DFT results

Compound  Symmetry  Theory  Remark  Computed band gap [eV]
CdGa2Se3S  P1, #1  HSE  -  2.62
FePd8In2  Immm, #71  HSE  -  0.00
Sr5Cu2N4  P4/ncc, #130  HSE  -  0.77
Rb6AmO6  R-3, #148  HSE  -  2.14
Mg2Au8Sb  C2/m, #12  r²SCAN  -  0.00
Tl3Tb2YS6  C2/m, #12  HSE  4f levels left out  2.10
Fe2PtCu  P4/mmm, #123  r²SCAN  -  0.00
RbCeTeS  R3m  HSE  -  2.36
La3Ti4O12  Pnma, #62  HSE  -  0.42
NiRhP6  C2/m  HSE  -  0.00
CsPmMo2O8  P-3m1, #164  HSE  4f levels left out  5.56
Ba3Ga2  Cmmm  r²SCAN  -  0.00